Mo(CO)6 adsorbed on a full inhibitor layer of pyridine (bound by pyridine → C5H4N* + ½ H2; 4.7 per nm²), less one molecule per cell, on clean tungsten (110) surface (1.48 nm² cell) was studied in transition-state theory on r²SCAN+rVV10 (remark: not checked against measurements; with estimated vibrations), where its kB T² d ln k_des/dT for molecular desorption at 250 °C equals 0.79 eV, its log10(A_des / s⁻¹) for molecular desorption at 250 °C equals 16.4, its log10 of the rate constant for non-dissociative desorption in s⁻¹ at 150 °C equals 7.0, its log10 of the rate constant for non-dissociative desorption in s⁻¹ at 250 °C equals 8.8 and its log10 of the rate constant for non-dissociative desorption in s⁻¹ at 350 °C equals 10.0. Bis(ethylcyclopentadienyl)ruthenium adsorbed on a full inhibitor layer of (dimethylamino)trimethylsilane (bound by SiMe3(NMe2) + H* → SiC3H9* + C2H7N; 3.4 per nm²) on amorphous InGaZnO4 with 6.9 OH per nm² (1.16 nm² cell) was studied in transition-state theory on r²SCAN+rVV10 (remark: not checked against measurements; crowded by its periodic images; one patch of a glass that a learned potential made; the slab has a lower form; with estimated vibrations), where its kB T² d ln k_des/dT for molecular desorption at 250 °C equals 0.58 eV, its log10(A_des / s⁻¹) for molecular desorption at 250 °C equals 18.2, its log10 of the rate constant for non-dissociative desorption in s⁻¹ at 150 °C equals 11.3 and its log10 of the rate constant for non-dissociative desorption in s⁻¹ at 250 °C equals 12.6. MoO2Cl2 adsorbed on a full inhibitor layer of 3-hexyne (bound by hexyne → C6H9* + ½ H2; 3.0 per nm²) on bare Pt(111) (1.67 nm² cell) was studied in transition-state theory on rev-vdW-DF2//r²SCAN+rVV10 (remark: not checked against measurements; with estimated vibrations), where its kB T² d ln k_des/dT for molecular desorption at 400 °C equals 0.49 eV, its log10 of the rate constant for non-dissociative desorption in s⁻¹ at 250 °C equals 11.7 and its log10 of the rate constant for non-dissociative desorption in s⁻¹ at 400 °C equals 12.8. Within transition-state theory on r²SCAN+rVV10, (1-ethyl-1,4-cyclohexadiene)(ethylbenzene)ruthenium adsorbed on hydroxylated m-ZrO₂(-111) with 4.5 bridging OH/nm² (1.33 nm² cell) (remark: not checked against measurements) is found to have a kB T² d ln k_des/dT for molecular desorption at 250 °C of 1.03 eV, a log10(A_des / s⁻¹) for molecular desorption at 250 °C of 18.3, a log10 of the rate constant for non-dissociative desorption in s⁻¹ at 150 °C of 6.1, a log10 of the rate constant for non-dissociative desorption in s⁻¹ at 250 °C of 8.4, a log10 of the rate constant for non-dissociative desorption in s⁻¹ at 350 °C of 10.0 and a log10 of the rate constant for non-dissociative desorption in s⁻¹ at 450 °C of 11.1. Within transition-state theory on rev-vdW-DF2//r²SCAN+rVV10, pentanenitrile adsorbed on clean copper (111) surface (0.88 nm² cell) (remark: this method missed its lab check on desorption) is found to have a kB T² d ln k_des/dT for molecular desorption at 250 °C of 0.62 eV, a log10 of the rate constant for non-dissociative desorption in s⁻¹ at 150 °C of 9.7, a log10 of the rate constant for non-dissociative desorption in s⁻¹ at 250 °C of 11.1, a log10 of the rate constant for non-dissociative desorption in s⁻¹ at 350 °C of 12.1 and a log10 of the rate constant for non-dissociative desorption in s⁻¹ at 450 °C of 12.7. SiH4 adsorbed on clean Si(100)-p(2×2) with buckled dimers (1.18 nm² cell) was studied in transition-state theory on r²SCAN+rVV10, where its kB T² d ln k_des/dT for molecular desorption at 250 °C equals 0.34 eV, its log10(A_des / s⁻¹) for molecular desorption at 250 °C equals 14.8, its log10 of the rate constant for non-dissociative desorption in s⁻¹ at 150 °C equals 10.7, its log10 of the rate constant for non-dissociative desorption in s⁻¹ at 250 °C equals 11.5, its log10 of the rate constant for non-dissociative desorption in s⁻¹ at 350 °C equals 12.0 and its log10 of the rate constant for non-dissociative desorption in s⁻¹ at 450 °C equals 12.4. (1-ethyl-1,4-cyclohexadiene)(ethylbenzene)ruthenium adsorbed on β-Si₃N₄(0001) surface with OH and NH densities of 6.0 and 6.0 nm⁻², respectively (1.50 nm² cell) was studied in transition-state theory on HSE06-D3(BJ)//r²SCAN+rVV10 (remark: not checked against measurements; the slab has a lower form), where its kB T² d ln k_des/dT for molecular desorption at 250 °C equals 0.83 eV, its log10 of the rate constant for non-dissociative desorption in s⁻¹ at 150 °C equals 8.4, its log10 of the rate constant for non-dissociative desorption in s⁻¹ at 250 °C equals 10.4, its log10 of the rate constant for non-dissociative desorption in s⁻¹ at 350 °C equals 11.6 and its log10 of the rate constant for non-dissociative desorption in s⁻¹ at 450 °C equals 12.5. Within transition-state theory on HSE06-D3(BJ)//r²SCAN+rVV10, H2 adsorbed on AlN(0001), with NH2 on three in four of the top Al atoms and NH3 on the rest, carrying the product of N-H* + Mo(NtBu)2(NMe2)2 → N-Mo(NtBu)2(NMe2)* + HNMe2 (1.00 nm² cell) (remark: not checked against measurements; the polar slab has an unscreened field; the precursor's own reaction is doubtful) is found to have a kB T² d ln k_des/dT for molecular desorption at 250 °C of 0.03 eV, a log10 of the rate constant for non-dissociative desorption in s⁻¹ at 150 °C of 11.4, a log10 of the rate constant for non-dissociative desorption in s⁻¹ at 250 °C of 11.5, a log10 of the rate constant for non-dissociative desorption in s⁻¹ at 350 °C of 11.5 and a log10 of the rate constant for non-dissociative desorption in s⁻¹ at 450 °C of 11.5. WCl5 adsorbed on a full inhibitor layer of bis(dimethylamino)dimethylsilane (bound by SiMe2(NMe2)2 + H* → SiC4H12N* + C2H7N; 2.1 per nm²) on amorphous SiO2 with 4.1 OH per nm² (1.45 nm² cell) was studied in transition-state theory on r²SCAN+rVV10 (remark: not checked against measurements; one patch of a glass that a learned potential made; the slab has a lower form; with estimated vibrations), where its kB T² d ln k_des/dT for molecular desorption at 400 °C equals 0.99 eV, its log10(A_des / s⁻¹) for molecular desorption at 400 °C equals 17.1, its log10 of the rate constant for non-dissociative desorption in s⁻¹ at 250 °C equals 7.5, its log10 of the rate constant for non-dissociative desorption in s⁻¹ at 400 °C equals 9.7 and its log10 of the rate constant for non-dissociative desorption in s⁻¹ at 550 °C equals 11.0. (diisopropylamino)silane adsorbed on clean molybdenum (110) surface (1.12 nm² cell) was studied in transition-state theory on r²SCAN+rVV10, where its kB T² d ln k_des/dT for molecular desorption at 250 °C equals 3.28 eV, its log10(A_des / s⁻¹) for molecular desorption at 250 °C equals 18.6, its log10 of the rate constant for non-dissociative desorption in s⁻¹ at 150 °C equals -20.5, its log10 of the rate constant for non-dissociative desorption in s⁻¹ at 250 °C equals -13.0, its log10 of the rate constant for non-dissociative desorption in s⁻¹ at 350 °C equals -8.0 and its log10 of the rate constant for non-dissociative desorption in s⁻¹ at 450 °C equals -4.3. HfCl4 adsorbed on a full inhibitor layer of HCOOH (bound by HCOOH + OH* → CHO2* + H2O; 6.7 per nm²), less one molecule per cell, on amorphous HfO₂ with 6.7 OH/nm² (1.19 nm² cell) was studied in transition-state theory on optB88-vdW//r²SCAN+rVV10 (remark: not checked against measurements; one patch of a glass that a learned potential made; with estimated vibrations), where its kB T² d ln k_des/dT for molecular desorption at 250 °C equals 1.26 eV, its log10 of the rate constant for non-dissociative desorption in s⁻¹ at 150 °C equals 3.2, its log10 of the rate constant for non-dissociative desorption in s⁻¹ at 250 °C equals 6.1 and its log10 of the rate constant for non-dissociative desorption in s⁻¹ at 350 °C equals 8.0. Within transition-state theory on r²SCAN+rVV10, tricarbonyl(trimethylenemethane)ruthenium adsorbed on a full inhibitor layer of butylphosphonic acid (bound by BuPO3H2 → PC4H10O3* + H*; 3.8 per nm²), less one molecule per cell, on bare C54 TiSi₂(001) surface (1.57 nm² cell) (remark: not checked against measurements; the slab has a lower form; with estimated vibrations) is found to have a kB T² d ln k_des/dT for molecular desorption at 250 °C of 0.57 eV, a log10(A_des / s⁻¹) for molecular desorption at 250 °C of 17.6, a log10 of the rate constant for non-dissociative desorption in s⁻¹ at 150 °C of 10.7, a log10 of the rate constant for non-dissociative desorption in s⁻¹ at 250 °C of 12.0 and a log10 of the rate constant for non-dissociative desorption in s⁻¹ at 350 °C of 12.9.